- diamond cubic Si (space group Fd3̄m), Sb_Si–V_Si center, charge -2, spin 1/2, about D3d symmetry, nucleus: Si with 4 Si at 2.34 to 2.37 Å, 2.34 Å from the atom with the most spin, mean of 12 alike: HSE06 (remark: probably depends on the cell's size; sensitive to the k-mesh; the isotropic part lacks core polarization) principal ²⁹Si hyperfine value (smallest in size) 4.06 MHz, principal ²⁹Si hyperfine value (middle in size) 4.46 MHz, principal ²⁹Si hyperfine value (largest in size) 5.17 MHz
- H interstitial in low-density amorphous InGaZnO₄ (4.75 g/cm³), hydroxyl on Zn and In (O–metal distances 1.96 and 2.22 Å in that order), charge -1, closest O to H outside the hydroxyl at 2.87 Å: r2SCAN (remark: a learned potential made the glass; this method's wavenumbers just missed their lab check) harmonic O-H stretch wavenumber 3798 cm-1, O-H bond length 0.963 Å, Bader charge of H 0.56 e
- Ga₂O₃ in the amorphous phase, Ga atom (bonded to 4 O at 1.86 to 1.90 Å), defect-free quenched configuration #1: LAK on r²SCAN geometries (remark: such values missed their lab check; a learned potential made the glass) quadrupole coupling C_Q of ⁷¹Ga 14.4 MHz
- gas-phase ion-pair formation e⁻ + GeF4(OMe2) → GeF4⁻ + Me2O⁺ + e⁻: PBE0-D3(BJ)//ωB97X-D3(BJ) (remark: not checked against measurements) thermochemical threshold energy at 0 K 8.49 eV